Calculations on CoRh2 [Cm] with r2SCAN meta-GGA yield a cobalt 3d density of states at the Fermi energy per eV per cobalt atom of 0.98 and a rhodium 4d density of states at the Fermi energy per eV per rhodium atom of 0.97. With r2SCAN meta-GGA, we obtain for Heusler Co2VSi an interband contribution to ε_2 at 0.5 eV of 14, an interband contribution to ε_2 at 0.75 eV of 13, an interband contribution to ε_2 at 1 eV of 12, an interband contribution to ε_2 at 1.25 eV of 11, an interband contribution to ε_2 at 1.5 eV of 11 and an interband contribution to ε_2 at 2 eV of 8.5. Calculations on CsHgAl2Cl8 [R-3] with r2SCAN+rVV10 yield a calculated E_gap of 0.57 eV. Calculations on LaMg2Pd4Al [R-3m] with r2SCAN meta-GGA yield a formation energy of -0.75 eV atom⁻¹. Calculations on CaBr2·2H2O [C2/m] with r2SCAN+rVV10 shifted to the HSE06 gap yield a RI (long-wavelength limit) of 1.64, a high-frequency dielectric constant of 2.70, a real part of the complex refractive index at 589 nm of 1.67, an optical anisotropy Δn in the long-wavelength limit of 0.082, a birefringence value (Δn) at λ = 589 nm of 0.088 and an Abbe number V_d of 41. Calculations on BaNi2S4 [P21/m] with r2SCAN meta-GGA yield a single-crystal elastic constant C46 of -1.9 GPa. Calculations on La4CoIn3 [P4/mmm] with r2SCAN meta-GGA yield a reflectance (λ = 450 nm) of 56 %, a reflectance (λ = 550 nm) of 60 %, a reflectance (λ = 633 nm) of 58 % and a reflectance (λ = 650 nm) of 57 %. With HSE06 hybrid DFT, we obtain for C12H36Cl2MoP4 [I-42m] a calculated E_gap of 2.50 eV. With r2SCAN+rVV10, we obtain for Ca2In4Bi3 [C2/m] a formation energy of -0.36 eV atom⁻¹. Calculations on Mg6NiAg2 [P-62m] with r2SCAN meta-GGA yield a formation energy of -0.11 eV atom⁻¹. With r2SCAN meta-GGA, we obtain for Ba4Ag3Zn [Pmm2] a real part ε_1 of the complex permittivity for 633 nm light of -6.3 and an absorptive part ε_2 of the complex permittivity for 633 nm light of 7.2. Calculations on rock-salt ZrN [Fm-3m] with r2SCAN meta-GGA yield a CIELAB lightness L* of 97, a redness (a*) of -2, a CIE b* of 9 and a CIELAB chroma of 9.